DFT results

According to r²SCAN, YAP (yttrium orthoaluminate) has an Y RMS displacement per axis at 0 K of 0.034 Å, an Al RMS displacement per axis at 0 K of 0.041 Å and an O RMS displacement per axis at 0 K of 0.051 Å.